Simulation summary

| Compound | Space group | Method | Result |
|---|---|---|---|
| TiPdSb | Pnma | r²SCAN | electrons per atom (filled shells, Ti 3d) 2.9; band centre from the Fermi level (filled shells, Ti 3d) -1.81 eV; electrons per atom (filled shells, Pd 4d) 9.4; band centre from the Fermi level (filled shells, Pd 4d) -3.91 eV; electrons per atom (filled shells, Sb 5s) 1.5; band centre from the Fermi level (filled shells, Sb 5s) -10.82 eV |
| K2(N3)I | P4/mbm | r²SCAN | quadrupole coupling size (I) 39.6 MHz; highest NQR line (I) 11.0 MHz |